First-principles data

Formula & Symmetry & Functional & Result \\
\hline
trigonal Rb$_{3}$AgCu$_{2}$F$_{9}$ & P$\bar{3}$m1 & r²SCAN & nearest neighbours (Cu–F) 1.95 Å; nearest neighbours (Ag–F) 2.29 Å; nearest neighbours (Rb–F) 2.90 Å \\
cubic ordered Hf$_{0.5}$Zr$_{0.5}$W$_{2}$ & F$\bar{4}$3m & r²SCAN & nearest neighbours (W–W) 2.69 Å; nearest neighbours (Hf–W) 3.15 Å; nearest neighbours (Zr–W) 3.15 Å \\